Compound, Symmetry, Method, Lowest Γ-point optical phonon frequency from a machine-learned potential (negative if imaginary) [1/cm], Maximum phonon frequency at Γ from a machine-learned interatomic potential (no NAC) [1/cm], Minimum phonon frequency over cell-doubling q-points with a machine-learned interatomic potential (negative values denote imaginary frequencies) [1/cm], "Most negative phonon frequency (MLIP, 0 if no imaginary modes) [1/cm]", Maximum phonon frequency (machine-learning potential) [1/cm], MLIP-predicted mean phonon wavenumber [1/cm]
Ru₂O₅ (ruthenium oxide), C2/c, "a learned potential, harmonic, on a structure that the potential relaxed and DFT didn't", 122, 748, 64, 0, 748, 404
Cd₂ZnSe₃ (cadmium zinc selenide), Cmc2₁, "a learned potential, harmonic, on a structure that the potential relaxed and DFT didn't", 39, 219, 32, 0, 237, 138
ZnSe₂ (zinc diselenide), P4̄2₁m, "a learned potential, harmonic, on a structure that the potential relaxed and DFT didn't", 66, 287, 37, 0, 290, 154
Al₂CS, R3̄m, "a learned potential, harmonic, on a structure that the potential relaxed and DFT didn't", 97, 880, 22, 0, 912, 409